First-principles data

Calculations on a neutral Cu monovacancy (site 1 of 5) in Ti6Cu5Al (#99) (48-atom supercell, referenced to the pure elements) with r2SCAN yield a defect formation energy of 1.32 eV.